Calculated properties

PBE+rVV10L predicts that the (001) face of rock-salt TlBr in Fm-3m (6.8-Å-thick slab) has an ionization energy of 5.51 eV.
LDA gives the (11-20) surface of GaAl2PAs2 in P3m1 (5.9 Å film) an ionization energy of 5.56 eV.